With r²SCAN+D3(BJ)-ATM, we obtain for L11 PdPt (space group R-3m) a formation energy of -0.05 eV/atom. With MS2, we obtain for Pt<sub>2</sub>Cu (space group I4/mmm) a density of states N(E) averaged over approximately E<sub>F</sub> ± 0.2 eV of 1.200 states/eV per atom and a Fermi velocity averaged over the Fermi surface of 3.593 10⁵ m/s. With DFT (PBEsol), we obtain for Be3Cd5S8 (space group R3m) a minimum optical phonon frequency ω<sub>min</sub> at the Γ point (imaginary modes negative) of 22.96 cm^-1, a mean high-frequency relative permittivity of 6.043, a κ<sub>l</sub>,avg (300 K) of 3.694 W/mK, a lattice thermal conductivity perpendicular to the c axis at 300 K of 3.745 W/mK, an orientation-averaged phonon thermal conductivity at 300 K for isotopically pure material of 3.765 W/mK and a mean long-wavelength refractive index of 2.458. With DD-r²SCANH, we obtain for strontium metasilicate (space group Pm-3m) (pressurized to 10 GPa) a calculated lowest direct band-gap energy E<sub>dir</sub> of 7.640 eV. With DFT (PBEsol), we obtain for ordered Sr<sub>0.5</sub>Ca<sub>0.5</sub>O (space group P4/nmm) (superlattice period 2 + 2) a formation energy of -2.92 eV/atom. Calculations on SrClBr (space group P4/nmm) with SCAN yield a calculated lowest direct band-gap energy E<sub>dir</sub> of 4.997 eV. Calculations on Y<sub>2</sub>CoRu<sub>3</sub>P<sub>4</sub> (space group C222) with DFT (PBEsol) (remark: without LO-TO splitting) yield a highest phonon wavenumber at q = 0 (without LO–TO splitting) of 425 cm^-1. With r2SCAN meta-GGA, we obtain for GaAlBP3 (space group C2221) a calculated electronic band gap of 1.47 eV.